Calculated properties

We ran HSE06 on Sr2Au3Ga4Sb (No. 21) and found that its density of states N(E) averaged over approximately EF ± 0.4 eV is 0.327 states/eV per atom. When ordered Hf0.75Ti0.25P (No. 156) is calculated with OFR2, the density of states N(E) averaged over approximately EF ± 0.2 eV is 0.305 states/eV per atom. We ran EAM (force field) on Au6Cu5 (Immm) (remark: without LO-TO splitting) and found that its maximum zone-center phonon frequency (no LO-TO splitting) is 209 cm-1. When tellurium-site phosphorus (PTe) in Sc2Pd9Te (No. 123) (1 out of 4) is calculated with HSE06, the density of states N(E) averaged over approximately EF ± 0.4 eV is 0.275 states/eV per atom.